Computed values

CaZn(CO3)2 (R-3), at 300 K by r²SCAN => 50% thermal conductivity accumulation frequency at 100 nm grain size 90 cm-1, 90% thermal conductivity accumulation frequency at 100 nm grain size 210 cm-1
B2 Ir3 Tb1 (No. 191), p-type conduction by r²SCAN with spin–orbit coupling (remark: The undoped crystal's own electrons and holes change the coefficient by 10 μV/K or more up to 10²¹ per cm³ at 300 K, up to 10²¹ at 600 K and up to 10²¹ at 900 K, and the second set's often at heavier doping and lower temperature too. Those values, of which some even have their sign reversed, hang on the overlap, and on giving electrons and holes the same relaxation time. r2SCAN can close a real gap. In the DFT code and without spin-orbit coupling, HSE06 gives these bands no gap) => Seebeck coefficient α for a doping density of 1e+18/cm³ at room temperature -11 uV/K, Seebeck coefficient α for a doping density of 1e+19/cm³ at room temperature -11 uV/K, Seebeck coefficient α for a doping density of 1e+20/cm³ at room temperature -11 uV/K, Seebeck coefficient α for a doping density of 1e+21/cm³ at room temperature -9 uV/K
CaPdF4 (I4/mcm), electrons by HSE06 with spin–orbit coupling => highest power factor normalised by the relaxation time at room temperature 15 ×10¹⁰ W/(m K² s), highest power factor normalised by the relaxation time at 600 K 31 ×10¹⁰ W/(m K² s), highest power factor normalised by the relaxation time at 900 K 36 ×10¹⁰ W/(m K² s)
Cu1 O7 P2 Sr1 (No. 14) by r²SCAN and HSE06 => largest ωLO among the polar modes 1213 cm-1
orthorhombic lanthanum indate by r²SCAN => RMS atomic displacement (La, a axis, 298 K) 0.073 Å, La rms displacement from equilibrium along b, ⟨u_b²⟩^(1/2), at 298 K 0.080 Å, √⟨u_c²⟩ of La at 298 K 0.076 Å, RMS atomic displacement (In, a axis, 298 K) 0.063 Å, In rms displacement from equilibrium along b, ⟨u_b²⟩^(1/2), at 298 K 0.064 Å, √⟨u_c²⟩ of In at 298 K 0.064 Å
Ba1 C1 Cu1 F2 O3 (No. 57) by r²SCAN and HSE06 => optical dielectric constant 2.83, lattice contribution to the static dielectric constant 6.85, refractive index 1.68, optical anisotropy Δn 0.133, electronic zero-frequency reflectivity R(0) 0.065, electronic part of the polarisability (αel) 9.01 Å³ per formula unit
magnesium fluorosulfate (No. 147), p-type conduction by HSE06 with spin–orbit coupling (remark: The holes are so heavy that they may hop rather than move in bands, which the calculation assumes) => Seebeck coefficient α for a doping density of 1e+18/cm³ at 600 K 909 uV/K, Seebeck coefficient α for a doping density of 1e+19/cm³ at 600 K 711 uV/K, Seebeck coefficient α for a doping density of 1e+20/cm³ at 600 K 512 uV/K, Seebeck coefficient α for a doping density of 1e+21/cm³ at 600 K 312 uV/K
La2 Li2 Si3 (No. 63), electron carriers by r²SCAN with spin–orbit coupling (remark: The undoped crystal's own electrons and holes change the coefficient by 10 μV/K or more up to 10²⁰ per cm³ at 300 K, up to 10²¹ at 600 K and up to 10²¹ at 900 K, and the second set's often at heavier doping and lower temperature too. Those values hang on the overlap, and on giving electrons and holes the same relaxation time. r2SCAN can close a real gap. HSE06 gives these bands no gap) => Seebeck coefficient α for a doping density of 1e+18/cm³ at room temperature -11 uV/K, Seebeck coefficient α for a doping density of 1e+19/cm³ at room temperature -12 uV/K, Seebeck coefficient α for a doping density of 1e+20/cm³ at room temperature -20 uV/K, Seebeck coefficient α for a doping density of 1e+21/cm³ at room temperature -29 uV/K